First-principles data

At the DFT (r2SCAN) level, Al4SnSb2Se (I-42m) (on the lattice of Ga4SnSb2Se) (remark: doubtful) shows a conduction-band effective mass of 0.19 m_0. According to DFT (PBEsol), Ti$_2$Ta$_5$ (I4/mmm) (-3.6% biaxial strain in the (100) plane) has a D(E) averaged from about 0.2 eV below to about 0.2 eV above E$_F$ of 1.617 states/eV per atom, a strain energy of 28.46 meV atom⁻¹ and an average in-plane stress (tensile positive) of -6.402 GPa. At the SevenNet-l3i5 (machine-learned potential) level, NaLi$_2$Rh$_3$S$_6$ (R-3) (+1.6% uniaxial strain along [0001]) shows a strain energy of 0.954 meV atom⁻¹ and a tension-positive uniaxial stress of 1.113 GPa. At the HSE06@PBE level, Zr3HfO8 (Pmm2) (+4.5% shear strain between [100] and [010]) shows a computed band gap of 5.98 eV. At the DFT (r2SCAN) level, Al$_5$SeS$_4$ (Immm) shows a D(E) averaged from about 0.2 eV below to about 0.2 eV above E$_F$ of 0.396 states/eV per atom. At the hybrid DFT (HSE06) level, CsAlTe$_2$ (Immm) shows an a-axis length of 6.571 Å, a lattice parameter b of 8.094 Å, a unit-cell edge length c of 13.23 Å, a ρ of 3.920 g cm⁻³, a mean nearest-neighbour (NN) spacing of 2.927 Å and a minimum distance from Cs to its nearest neighbors of 3.858 Å. At the DFT (PBEsol) level, strontium nitride iodide (R-3m) shows an E$_{form}$ of -1.25 eV atom⁻¹. According to SCAN+rVV10, Cs$_2$NaNF$_6$ (Fm-3m) (at 3 GPa) has a hole conductivity effective mass (directional harmonic mean) of 7.010 m_0. At the DFT (PBEsol) level, TaNbPd (P4/nmm) (-4.5% biaxial strain in the (001) plane) shows a D(E) averaged from about 0.2 eV below to about 0.2 eV above E$_F$ of 0.713 states/eV per atom, a strain energy of 65.14 meV atom⁻¹ and an average in-plane stress (tensile positive) of -13.64 GPa. At the DFT (PBEsol) level, AgAuSrO$_2$ (C2/c) shows a hole conductivity effective mass (directional harmonic mean) of 0.454 m_0. At the PET-MAD-S 1.6+D3(BJ) (machine-learned potential) level, Cs2MgI4 (P21/m) shows a lowest zone-center optical phonon frequency (negative if imaginary) of 19.84 cm^-1. At the DFT (PBEsol) level, Co$_2$Ti$_3$Al$_3$ (Pmmm) (on the lattice of Co2Cu3Al3) shows a D(E) averaged from about 0.2 eV below to about 0.2 eV above E$_F$ of 0.552 states/eV per atom. According to DFT (PBEsol), NaBeAs (P6$_3$/mmc) (+2% biaxial strain in the (10-10) plane) (remark: doubtful) has a static k value of 12.8. At the hybrid DFT (HSE06) level, CdZn$_2$HgSe$_4$ (I-4) shows an E$_{form}$ of -0.69 eV atom⁻¹. At the vdW-DF2 level, wolframite-type indium orthotantalate shows a conduction-band effective mass of 1.03 m_0. According to hybrid DFT (HSE06), Na3PTe4 (Pmn21) has an E$_{form}$ of -0.55 eV atom⁻¹. According to r²SCAN-L, NbW4Mo5 (P4/mmm) has a computed band gap of 0.00 eV. At the r²SCAN+rVV10 level, SnTe$_3$ (P4/nmm) (started as P4/nmm) shows an E$_{form}$ of -0.09 eV atom⁻¹. At the hybrid DFT (HSE06) level, BaCdTiSe$_4$ (P2$_1$/m) shows a computed band gap of 2.28 eV. At the M06-SX level, L12 VRh$_3$ (+1.6% biaxial strain in the (111) plane) shows a D(E) averaged from about 0.2 eV below to about 0.2 eV above E$_F$ of 0.313 states/eV per atom and a Fermi-surface average of v$_F$ of 8.834 10⁵ m/s. According to SevenNet-0 (machine-learned potential), Sn₂Rh₂U (I4/mmm, #139) (remark: not the ground state) has a volume per atom of 21.8 Å^3/atom. According to DFT (PBEsol), TlInF2 (Amm2) has a computed band gap of 0.88 eV. At the SCAN+rVV10 level, ZrTaSTe$_3$ (P3m1) (-1.5% biaxial strain in the (0001) plane) (remark: doubtful) shows a strain energy of 3.924 meV atom⁻¹. At the TPSSh level, Cd$_2$AlNS$_2$ (Cmc2$_1$) (on the lattice of Zn2AlNS2) shows a computed band gap of 2.82 eV.